Formula, Symmetry, Case, Theory, Remark, Result, expt.
cubic Co2 Ge1 Mn1, Fm-3m, (001) in-plane biaxial strain of -3%, DFT (PBEsol), -, density ρ 9.222 g/cm³; mean nearest-neighbour distance 2.433 Å; minimum first-shell coordination distance d_min of Ge 2.433 Å; first-shell Ge bond distance (max.) 2.433 Å; (001) out-of-plane strain 4.008 %, -
triclinic C5H9I4Hg2NO2, P1, -, HSE06+D3, -, density ρ 4.155 g/cm³; mean nearest-neighbour distance 1.502 Å; lattice parameter a 7.875 Å; lattice parameter b 10.54 Å; unit-cell parameter c 11.36 Å; average distance from the I site to its first coordination shell 2.875 Å, -
orthorhombic C1 Ir1 Mg1 Mn1 Ru1, Pmmm, -, DFT (r2SCAN), not the ground state, density ρ 9.695 g/cm³; mean nearest-neighbour distance 2.176 Å; lattice parameter a 3.960 Å; lattice parameter b 4.078 Å; unit-cell parameter c 4.078 Å; average distance from the Mn site to its 2 nearest neighbors 1.980 Å, -
orthorhombic Cu3 Ga2 Pt3, Pmmm, -, DFT (r2SCAN), -, density ρ 13.97 g/cm³; mean nearest-neighbour distance 2.628 Å; lattice parameter a 3.879 Å; lattice parameter b 3.915 Å; unit-cell parameter c 7.163 Å; average distance from the Pt site to its 12 nearest neighbors 2.686 Å, -
tetragonal Au2 Co1 O2 Se2 Sr2, I4/mmm, -, DFT (PBEsol), -, density ρ 8.750 g/cm³; mean nearest-neighbour distance 2.493 Å; lattice parameter a 3.978 Å; unit-cell parameter c 19.62 Å; average distance from the Au site to its 8 nearest neighbors 2.818 Å, -
tetragonal Ge1 Ir8, I4/mmm, -, DFT (PBEsol), -, density ρ 21.03 g/cm³; mean nearest-neighbour distance 2.674 Å; lattice parameter a 8.113 Å; unit-cell parameter c 3.864 Å; average distance from the Ir site to its 12 nearest neighbors 2.712 Å, -
triclinic C24H10F24N10Co2, P-1, -, rVV10, -, density ρ 2.063 g/cm³; mean nearest-neighbour distance 1.305 Å; lattice parameter a 9.172 Å; lattice parameter b 9.233 Å; unit-cell parameter c 10.57 Å; average distance from the Co site to its 6 nearest neighbors 2.002 Å, -
Cs2PbHgCl6, P4/mmm, P4/mmm order with 67% unlike pairs, hybrid DFT (HSE06), -, density ρ 4.375 g/cm³; mean nearest-neighbour distance 2.936 Å, -
monoclinic Al2 As5 B2 In1, C2, "Cm ordering, 53% unlike pairs", hybrid DFT (HSE06), -, density ρ 4.783 g/cm³; mean nearest-neighbour distance 2.228 Å, -
triclinic C7H6N4Te, P-1, -, HSE06+D3, -, density ρ 2.148 g/cm³; mean nearest-neighbour distance 1.242 Å; lattice parameter a 4.019 Å; lattice parameter b 8.297 Å; unit-cell parameter c 12.89 Å; average distance from the Te site to its 2 nearest neighbors 2.021 Å, -
orthorhombic Cu3 Fe4 Pt2, Imm2, -, DFT (r2SCAN), -, density ρ 11.62 g/cm³; mean nearest-neighbour distance 2.543 Å; lattice parameter a 3.492 Å; lattice parameter b 8.194 Å; unit-cell parameter c 8.033 Å; average distance from the Cu site to its 12 nearest neighbors 2.629 Å, -
monoclinic Co4 Cu1 Pd1, Cm, -, DFT (PBEsol), -, density ρ 9.879 g/cm³; mean nearest-neighbour distance 2.457 Å; lattice parameter a 8.387 Å; lattice parameter b 2.546 Å; unit-cell parameter c 7.047 Å; cell angle beta (conventional cell) 115.0 °, -
cubic Ag1 Rh7, Fm-3m, (001) in-plane biaxial strain of +2.4%, DFT (r2SCAN), -, density ρ 11.93 g/cm³; mean nearest-neighbour distance 2.711 Å; minimum first-shell coordination distance d_min of Rh 2.711 Å; first-shell Rh bond distance (max.) 2.777 Å; (001) out-of-plane strain -2.550 %, -
tetragonal C4 Ti5, I4/m, -, DFT (PBEsol), -, density ρ 4.790 g/cm³; mean nearest-neighbour distance 2.062 Å; lattice parameter a 6.823 Å; unit-cell parameter c 4.280 Å; average distance from the C site to its 6 nearest neighbors 2.136 Å, -
monoclinic S3 Se5 V3 Zr1, Cm, -, r2SCAN+D3(BJ), -, density ρ 4.959 g/cm³; mean nearest-neighbour distance 2.434 Å; lattice parameter a 24.45 Å; lattice parameter b 3.437 Å; unit-cell parameter c 6.044 Å; cell angle beta (conventional cell) 104.2 °, -
tetragonal Hf1 Ir1 Si5, P4/mmm, -, DFT (r2SCAN), -, density ρ 7.850 g/cm³; mean nearest-neighbour distance 2.552 Å; lattice parameter a 4.030 Å; unit-cell parameter c 6.656 Å; average distance from the Si site to its first coordination shell 2.763 Å, -
monoclinic S1 Se1 Te2 Zn4, C2/m, -, DFT (r2SCAN), -, density ρ 6.354 g/cm³; mean nearest-neighbour distance 2.643 Å; lattice parameter a 13.05 Å; lattice parameter b 3.841 Å; unit-cell parameter c 6.644 Å; cell angle beta (conventional cell) 99.89 °, -
monoclinic Ba2 Bi1 Ca2 Cu4 Sb3, Cm, -, DFT (PBEsol), -, density ρ 6.441 g/cm³; mean nearest-neighbour distance 2.840 Å; lattice parameter a 18.96 Å; lattice parameter b 4.516 Å; unit-cell parameter c 7.822 Å; cell angle beta (conventional cell) 114.4 °, -
C15 PuNi2, -, -, DFT (PBEsol), -, density ρ 14.15 g/cm³; mean nearest-neighbour distance 2.608 Å; lattice parameter a 6.975 Å; average distance from the Ni site to its 6 nearest neighbors 2.466 Å, "density = 13.1 g/cm³ (Cu2Mg type, X-ray), a = 7.15 Å (MgCu2 type)"
tetragonal Pt5 Si1 Zn1, P4/mmm, -, DFT (r2SCAN), -, density ρ 16.74 g/cm³; mean nearest-neighbour distance 2.531 Å; lattice parameter a 3.895 Å; unit-cell parameter c 6.988 Å; average distance from the Zn site to its 12 nearest neighbors 2.790 Å, -
rhombohedral NiTiO3 (nickel titanate), R-3, -, DFT (r2SCAN), -, density ρ 5.090 g/cm³; mean nearest-neighbour distance 1.890 Å; lattice parameter a 5.020 Å; unit-cell parameter c 27.72 Å, "NiTiO3 (hexagonal, R-3): density = 5 g/cm³ (298 K)"
cubic Hf3 Sn1, Pm-3n, -, DFT (r2SCAN), -, density ρ 12.58 g/cm³; mean nearest-neighbour distance 2.867 Å; lattice parameter a 5.569 Å; average distance from the Hf site to its 14 nearest neighbors 3.236 Å, -
orthorhombic Hf5 Ni1 Pt1 Ti1, Pmm2, -, DFT (r2SCAN), -, density ρ 13.37 g/cm³; mean nearest-neighbour distance 2.701 Å; lattice parameter a 5.328 Å; lattice parameter b 5.351 Å; unit-cell parameter c 5.202 Å; average distance from the Hf site to its 14 nearest neighbors 3.076 Å, -
trigonal Pd1 Pt2 Se6, P-31c, -, r2SCAN+D3(BJ), -, density ρ 8.772 g/cm³; mean nearest-neighbour distance 2.513 Å; lattice parameter a 6.482 Å; unit-cell parameter c 10.10 Å, -
rhombohedral Se1 Sn1 Zn1, R3m, -, DFT (PBEsol), -, density ρ 5.364 g/cm³; mean nearest-neighbour distance 2.582 Å; lattice parameter a 3.654 Å; unit-cell parameter c 21.12 Å; average distance from the Zn site to its 8 nearest neighbors 3.403 Å, -
Ba2PdS, Fd-3m, -, hybrid DFT (HSE06), -, density ρ 5.036 g/cm³; mean nearest-neighbour distance 3.225 Å; lattice parameter a 12.97 Å, -
orthorhombic Ge2 Ir1 La1 Mg1, F222, F222 atomic arrangement, DFT (r2SCAN), -, density ρ 8.347 g/cm³; mean nearest-neighbour distance 2.657 Å; lattice parameter a 5.980 Å; lattice parameter b 11.04 Å; unit-cell parameter c 18.11 Å, -
monoclinic N5 Ru1 Zr5, C2/m, -, DFT (r2SCAN), -, density ρ 7.388 g/cm³; mean nearest-neighbour distance 2.213 Å; lattice parameter a 10.06 Å; lattice parameter b 4.618 Å; unit-cell parameter c 6.418 Å; cell angle beta (conventional cell) 109.0 °, -
Cu5Ni7, P3m1, -, DFT (PBEsol), -, density ρ 9.373 g/cm³; mean nearest-neighbour distance 2.460 Å; lattice parameter a 2.468 Å; unit-cell parameter c 24.48 Å; average distance from the Ni site to its 12 nearest neighbors 2.469 Å, -
rhombohedral Co2 Ni2 Ru3, R-3m, -, DFT (PBEsol), -, density ρ 10.72 g/cm³; mean nearest-neighbour distance 2.498 Å; lattice parameter a 2.589 Å; unit-cell parameter c 43.12 Å; average distance from the Ni site to its 12 nearest neighbors 2.522 Å, -
orthorhombic Ag1 In1 Sn2 Te4, Imma, "Imma ordering, 46% unlike pairs", DFT (r2SCAN), -, density ρ 6.829 g/cm³; mean nearest-neighbour distance 3.055 Å; lattice parameter a 8.737 Å; lattice parameter b 8.757 Å; unit-cell parameter c 12.34 Å, -
hexagonal As3 La1 Mg2 Zn1, P63/mmc, -, hybrid DFT (HSE06), -, density ρ 4.592 g/cm³; mean nearest-neighbour distance 2.650 Å; lattice parameter a 4.264 Å; unit-cell parameter c 21.94 Å; average distance from the As site to its first coordination shell 2.609 Å, -